DFT results

zirconium nickel silicide ZrNi₂Si₅ (space group No. 139) | MACE-MPA-0 (machine-learned potential) | frequency of the lowest Γ-point optical mode (negative values denote imaginary frequencies): -36.08 cm⁻¹
calcium lanthanum copper silicide CaLaCu₂Si₄ (space group No. 38) | PBEsol | frequency of the lowest Γ-point optical mode (negative values denote imaginary frequencies): 27.20 cm⁻¹
As2 Ca1 Mg2 O8 (space group No. 148) | SevenNet-0 (machine-learned potential) | frequency of the lowest Γ-point optical mode (negative values denote imaginary frequencies): -114.6 cm⁻¹
cadmium magnesium oxide Cd₄MgO₅ (space group No. 87) | MACE-MPA-0 (machine-learned potential) | frequency of the lowest Γ-point optical mode (negative values denote imaginary frequencies): 81.44 cm⁻¹
Sc4PtAg2Ga (space group R-3m) | PBEsol | frequency of the lowest Γ-point optical mode (negative values denote imaginary frequencies): 51.84 cm⁻¹
Co-Pt compound Co₂Pt₇ (space group No. 69) | PBEsol | frequency of the lowest Γ-point optical mode (negative values denote imaginary frequencies): 83.36 cm⁻¹
indium gallium aluminum antimonide In₂GaAlSb₄ (space group No. 38), (001) in-plane biaxial strain of +1% | MACE-MPA-0 (machine-learned potential) | frequency of the lowest Γ-point optical mode (negative values denote imaginary frequencies): 35.65 cm⁻¹
strontium lanthanum nitride SrLaN (space group No. 129) | SG4 | frequency of the lowest Γ-point optical mode (negative values denote imaginary frequencies): 22.85 cm⁻¹